compound & space group & system & theory & remark & result \\
\hline
Cu2 Ga2 Hf1 O8 Sn1 & Imm2, orthorhombic & at the lattice parameters of Cu$_{2}$In$_{2}$HfSnO$_{8}$ & DFT-r2SCAN & - & density of states within about 0.4 eV of the Fermi energy 0.242 states/eV per atom; spin polarization near the Fermi level -66.37 %; maximum local spin moment 0.234 μ_B \\
Mn3 Na2 O8 V1 & R-3m, rhombohedral & at a pressure of 2 GPa & DFT (LDA) & - & density of states within about 0.4 eV of the Fermi energy 0.547 states/eV per atom; spin polarization near the Fermi level -6.16 %; maximum local spin moment 2.582 μ_B \\
Cr1 O4 Y1 & I4$_{1}$/a, tetragonal & +2% equibiaxial strain in (001), other strain components zero & PW91 & - & density of states within about 0.4 eV of the Fermi energy 0.355 states/eV per atom; spin polarization near the Fermi level 94.29 %; maximum local spin moment 0.916 μ_B \\
AgSe & C2/c & - & LAK & - & density of states within about 0.4 eV of the Fermi energy 0.363 states/eV per atom \\
Al2 Cu7 Ga2 & P-6m2, hexagonal & - & PBE+D3(BJ) & - & density of states within about 0.4 eV of the Fermi energy 0.225 states/eV per atom \\
Mn3 O8 Ru1 & Pm, monoclinic & +1.6% strain applied along the [100] axis & DFT-PBEsol & not the ground state; doubtful & density of states within about 0.4 eV of the Fermi energy 0.255 states/eV per atom; spin polarization near the Fermi level 31.67 %; maximum local spin moment 2.460 μ_B \\
Ta3VSe8 & P3m1 & - & PBE+D3(BJ) & - & density of states within about 0.4 eV of the Fermi energy 0.612 states/eV per atom; spin polarization near the Fermi level -8.37 %; maximum local spin moment 0.914 μ_B \\
Ti3VSi8 & Amm2 & -0.8% biaxial strain in the (001) plane & DFT (LDA) & - & density of states within about 0.4 eV of the Fermi energy 0.362 states/eV per atom; strain energy 2.147 meV/atom; mean in-plane stress (negative in compression) -3.243 GPa \\
C2 Ge1 Si4 Sn1 & Pm, monoclinic & ordered, space group Pm, 57% unlike pairs & DFT-PBE & - & density of states within about 0.4 eV of the Fermi energy 0.128 states/eV per atom; configurational energy relative to the ordered Pm structure containing 71% unlike pairs 49.04 meV/atom \\
Hf4 S1 Se5 Te2 & P3m1, trigonal & - & DFT-r2SCAN & - & density of states within about 0.4 eV of the Fermi energy 0.142 states/eV per atom \\
Nb1 S1 Te1 & P-6m2, hexagonal & ordered, space group P-6m2, 30% unlike pairs & DFT-r2SCAN & doubtful & density of states within about 0.4 eV of the Fermi energy 0.831 states/eV per atom \\
Nb3 Se8 Ta1 & P2/m, monoclinic & +1.5% strain applied along the [100] axis & DFT-r2SCAN & - & density of states within about 0.4 eV of the Fermi energy 0.602 states/eV per atom; strain energy 1.041 meV/atom; applied uniaxial stress (σ > 0 for tension) 0.907 GPa \\